DFT results

NH2* → NH* + H* on the Si-terminated tetragonal MoSi2(112) surface; harmonic transition-state theory on rev-vdW-DF2 (remark: this method missed its lab check on barriers); log10 of the forward rate coefficient in s⁻¹ at 200 °C: -4.0; log10 of the forward rate coefficient in s⁻¹ at 300 °C: -1.2; log10 of the forward rate coefficient in s⁻¹ at 400 °C: 0.8; log10 of the reverse reaction rate per site in s⁻¹ at unit coverages and 300 °C: -1.8
anion dissociation (TaCl2Br3⁻ → TaClBr3⁻ + Cl, gas phase); ωB97M-V//ωB97X-D3(BJ) (remark: not checked against measurements); fragmentation energy at 0 K: 4.17 eV
isolated Li atom on suspended pristine graphene; rev-vdW-DF2 on r2SCAN+rVV10 geometries (remark: not checked against measurements); out-of-plane migration barrier through the layer from the landing site: 7.52 eV
HCOOH* + O* → HCOO* + OH* step on the (110) surface of Mo; harmonic transition-state theory on rev-vdW-DF2 (remark: this method missed its lab check on barriers); log₁₀(k_1/s⁻¹), forward step, per site with θ = 1 for each adsorbed reactant, T = 200 °C: 11.0; log₁₀(k_1/s⁻¹), forward step, per site with θ = 1 for each adsorbed reactant, T = 300 °C: 11.3; log₁₀(k_1/s⁻¹), forward step, per site with θ = 1 for each adsorbed reactant, T = 400 °C: 11.5; log10 of the reverse reaction rate per site in s⁻¹ at unit coverages and 300 °C: 11.0
a-InGaZnO4, O atom (bonded to 2 In, 1 Ga and 1 Zn; 2.87 Å from the defect) at interstitial H (charge -1; as a hydroxyl; nearest metals Zn at 2.4 Å, Zn at 2.5 Å, In at 2.6 Å, Zn at 3.0 Å and Ga at 3.4 Å); LAK on r2SCAN geometries (remark: such values missed their lab check; a learned potential made the glass; metals trap two of the electrons, and in HSE06 such forms are almost never as stable as charge +1); ¹⁷O quadrupolar coupling constant C_Q: -3.39 MHz
otherwise hydrogen-terminated Si(001) 2x1 surface, reaction SiH2Cl2(g) → SiHCl2* + H* (dissociative adsorption) at neighbouring atoms of two dimers in one row (bare Si and bare Si), 2.36 nm² slab cell; r2SCAN+rVV10; transition-state interatomic distance of the Si–Si bond made in the reaction: 3.04 angstrom; R(H-Si) in the transition-state geometry, new bond: 2.16 angstrom; TS bond length of the Si–H bond that is cleaved: 1.52 angstrom; lower bound on ν‡ (imaginary mode, absolute value): 243 cm-1
AlSb, C on the Al site, +1 charge state, 1 × 10²⁰ defects per cm³, excluding phonon scattering by free carriers; HSE06 (partly with r2SCAN force constants) + T-matrix and Boltzmann transport (remark: the same calculation in r2SCAN missed its lab check on dopants that give free carriers; the defect's scattering is probably a little low); κ_lat(200 K): 46.3 W m-1 K-1; κ_lat(400 K): 25.6 W m-1 K-1; κ_lat(600 K): 17.9 W m-1 K-1
H2O2 + Ga(OH)2(AsH2)(H2O) → H2O + Ga(OH)2(OAsH2)(H2O) (in water), pure water as a continuum only, non-dissociated solutes at 1 mol/L; ωB97M-V/SMD//B3LYP-D4 (remark: checked against only a few measurements); Gibbs free energy of reaction at 25 °C: -310.3 kJ/mol; electronic energy of reaction: -324.6 kJ/mol